Simulation summary

| Crystal | Space group | Functional | Calculated band gap [eV] |
|---|---|---|---|
| PbFe2HfO6 | R32, no. 155 | DFT (LDA) | 0.0 |